Computed values

According to transition-state theory on rev-vdW-DF2//r²SCAN+rVV10, the reaction HfCp2Me2 → Hf(C5H5)2Me* + Me* (HfCp2Me2 = bis(cyclopentadienyl)dimethylhafnium) on amorphous Al$_{2}$O$_{3}$ with 7.2 OH/nm² (1.11 nm² supercell, gas pressure 10 Pa) (remark: this method missed its lab check on sticking probabilities; includes a surface proton's move; one patch of a glass that a learned potential made; other bonds change too; the product can fall back, so it assumes a further step that takes 1 s; the slab has a lower form; with estimated vibrations) has a log10 of the net rate per site in s⁻¹ at 150 °C, ignoring competing reactions of -8.3, a log10 of the net rate per site in s⁻¹ at 250 °C, ignoring competing reactions of -7.3, a log10 of the net rate per site in s⁻¹ at 350 °C, ignoring competing reactions of -6.6 and a log10 of the net rate per site in s⁻¹ at 450 °C, ignoring competing reactions of -7.1. At the GGA-PBEsol level, wurtzite AlN with substitutional Zn on 12.5% of cations, charge-compensated by N vacancies on 4.17% of the N sublattice (fully relaxed Al$_{42}$Zn$_{6}$N$_{46}$ supercell, one special quasi-random structure) (remark: the same calculation in r2SCAN+rVV10 missed its lab check) shows an optical dielectric constant normal to the c-axis of 4.87 and a high-frequency dielectric constant parallel to the c axis of 5.20. At the transition-state theory on HSE06-D3(BJ)//r²SCAN+rVV10 level, the reaction GeH4(g) → GeH3* + H* (dissociative adsorption) at the two atoms of one dimer (bare Si and bare Si) on clean Si(001)-2×1, strained by +1.5% in its plane (2.44 nm² cell) (remark: r2SCAN+rVV10 missed its lab check on barriers) shows a log rate (base 10, s⁻¹ per free site) with the gas at 1 Torr as the initial state, at 400 °C of 4.1, a log rate (base 10, s⁻¹ per free site) with the gas at 1 Torr as the initial state, at 600 °C of 3.9, a log rate (base 10, s⁻¹ per free site) with the gas at 1 Torr as the initial state, at 800 °C of 3.8, a log rate (base 10, s⁻¹ per free site) with the gas at 1 Torr as the initial state, at 1000 °C of 3.7, a log10 of the rate constant in s⁻¹ from the adsorbed state at 400 °C of 9.7 and a log10 of the rate constant in s⁻¹ from the adsorbed state at 600 °C of 10.3. According to r²SCAN, wurtzite GaN with substitutional Ca on 12.5% of cations, charge-compensated by N vacancies on 4.17% of the N sublattice (single-domain, fully relaxed Ga$_{42}$Ca$_{6}$N$_{46}$ supercell, one special quasi-random structure) (remark: not checked against measurements; the gap is narrow, which makes responses unsure) has a piezoelectric tensor component e$_{33}$ of 1.37 C/m², a piezoelectric tensor component e$_{31}$ of -0.68 C/m², a piezoelectric tensor component e$_{15}$ of -0.35 C/m² and a piezoelectric modulus e$_{31}$,f of a laterally clamped film of -1.14 C/m². According to r²SCAN+rVV10, the reaction Ru(tmm)(CO)3 → Ru(tmm)(CO)2* + CO* (Ru(tmm)(CO)3 = tricarbonyl(trimethylenemethane)ruthenium) at a full inhibitor layer of aniline (bound by aniline → C6H6N* + ½ H2; 2.6 per nm²), less one molecule per cell, on bare Mo(110) (1.54 nm² cell) (remark: not checked against measurements; from a constrained structure, not a true saddle) has a transition-state level, with the zero of energy at the separated reactants of -3.72 eV, an E$_{a}$ from the adsorbed state of 1.59 eV and a change in transition-state energy on inhibition, inhibited minus uninhibited, most favourable site on each surface of 1.63 eV. At the rev-vdW-DF2 level, RhCl(CO)2 adsorbed on Rh(111) precovered with 9.9 O per nm² (1.01 nm² cell) (remark: the layer rearranges into a higher form than its reference, and a lower one may exist; the search may have missed a lower arrangement of the layer) shows a shortest Rh(adsorbate)–Rh(surface) bond length of 2.85 angstrom, a smallest bond length between Cl of the adsorbate and Rh of the surface of 2.38 angstrom, a longest rhodium-carbon bond length in the adsorbate of 1.87 angstrom, an internal C-O bond length of the adsorbate of 1.15 angstrom and an internal Rh-Cl bond length of the adsorbate of 2.37 angstrom. At the r²SCAN+rVV10 level, the reaction [CHO2]* + HfCp(NMe2)3 → NMe2* + [CHO2]Hf(C5H5)(NMe2)2* (HfCp(NMe2)3 = (cyclopentadienyl)tris(dimethylamido)hafnium) at a full inhibitor layer of HCOOH (bound by HCOOH → CHO2* + ½ H2; 7.4 per nm²), less one molecule per cell, on W(110) (clean surface) (cell footprint 1.48 nm²) (remark: not checked against measurements; an unconfirmed saddle) shows a transition-state level, with the zero of energy at the separated reactants of 1.64 eV and an E$_{a}$ from the adsorbed state of 2.68 eV. According to r²SCAN+rVV10, HF adsorbed on amorphous Si3N4 with 4.3 F and 4.3 NH per nm² (coverage 0.86 per nm², intact) (remark: not checked against measurements; one small patch, and a learned potential made the glass; the surface is metastable, as it has a lower form) has an adsorption energy, defined as E(adsorbate/surface) − E(surface) − E(free adsorbate) of -0.62 eV. At the RPBE + Boltzmann transport level, NaTl-type ZnLi (remark: the same calculation in r2SCAN missed its lab check) shows a resistivity due to electron-phonon scattering at 295 K of 8.86 μΩ·cm, a resistivity due to electron-phonon scattering at 373 K of 11.5 μΩ·cm and a resistivity due to electron-phonon scattering at 673 K of 21.3 μΩ·cm. At the optB88-vdW//rev-vdW-DF2 level, the reaction P(CH3)2* → PCH3* + CH3* on Cu(111) (remark: not checked against measurements) shows a reaction energy with each species adsorbed separately of 0.69 eV. At the ωB97M-V//ωB97X-D3(BJ) level, gaseous SnCl(NMe2)2 (name: chlorobis(dimethylamido)tin) (remark: a ground state's spin is unsure; spin-contaminated) shows a cation energy change on optimisation from the neutral molecule's geometry of -0.50 eV. According to PBE0-D3(BJ), the gas-phase reaction MoO(OH)4 → MoO(OH)3 + OH has a Mo-O bond distance to the departing ligand in the reactant complex of 1.934 angstrom, a total Wiberg-Mayer bond order to the leaving ligand of 0.77, a compliance-based force constant of the bond that breaks of 250 N/m, a total Bader charge of the departing ligand in the reactant complex of -0.56 e and a D$_{e}$ to unrelaxed fragments of 385 kJ mol⁻¹.